Calculated properties

At the level of a mean-field microkinetic model on RPBE//rev-vdW-DF2 (worse than guessing on published processes), MoSi₂ thermal ALD using MoCl₅ as the first precursor and SiH₃CH₃ as the second, on the Mo/Si-terminated tetragonal MoSi₂(110) substrate (doses: 10 Pa for 2 s then 100 Pa for 10 s, with 5 s purges) (remark: this model missed its lab check; some by-products' volatility is assumed; saturation is unsure, as dense layers rebuild the surface; no growth of MoSi2, with solid C favoured; that may be false, as this functional puts deposition too far uphill; the amount may depend on the film's assumed reach) shows a net Mo growth per cycle (400 °C) of -0.14 atoms/nm² and a net Si growth per cycle (400 °C) of -0.28 atoms/nm². At the level of a mean-field microkinetic model on RPBE//rev-vdW-DF2 (worse than guessing on published processes), thermal ALD of Mo2N on Mo/N-terminated β-Mo2N(001) from MoCl5, then NH3, then H2 (doses: 10 Pa for 2 s then 100 Pa for 10 s then 100 Pa for 10 s, with 5 s purges) (remark: this model missed its lab check; the model lacks some of a nitride's states, so a lack of growth may be false; saturation is unsure, as dense layers rebuild the surface; no growth of Mo2N; that may be false, as this functional puts deposition too far uphill) shows a net Mo growth per cycle (200 °C) of 0.00 atoms/nm², a net N growth per cycle (200 °C) of 0.00 atoms/nm², a net Mo growth per cycle (300 °C) of 0.00 atoms/nm², a net N growth per cycle (300 °C) of 0.018 atoms/nm², a net Mo growth per cycle (400 °C) of -0.0065 atoms/nm² and a net N growth per cycle (400 °C) of 0.00 atoms/nm². According to a mean-field microkinetic model on r2SCAN+rVV10//rev-vdW-DF2 (worse than guessing on published processes), thermal ALD of Mo on Mo(110) from Mo(CH2CHCHCH2)3, then O3, then H2 (doses: 10 Pa for 2 s then 100 Pa for 10 s then 100 Pa for 10 s, with 5 s purges) (remark: this model missed its lab check; depends on steps whose barriers are unknown; the precursor already loosens a ligand as it lands; the model has no sink for the precursor's carbon, so any that stays limits growth; saturation is unsure, as dense layers rebuild the surface; self-limited growth, with solid MoO2 favoured; not yet steady) has a net Mo growth per cycle (300 °C) of 0.38 atoms/nm². At the level of a mean-field microkinetic model on optB88-vdW//rev-vdW-DF2 (worse than guessing on published processes), thermally activated (plasma-free) ALD of Mo₅Si₃ on Mo₅Si₃(110) with Si termination, exposures in the order MoI₄, Si₂Cl₆, H₂ (doses: 10 Pa for 2 s then 100 Pa for 10 s then 100 Pa for 10 s, with 5 s purges) (remark: this model missed its lab check; growth from the precursor alone may be false; unlimited, CVD-like growth from an endless supply of gas, off the film's composition) shows a net Mo growth per cycle (400 °C) of 0.23 atoms/nm² and a net Si growth per cycle (400 °C) of 0.00 atoms/nm².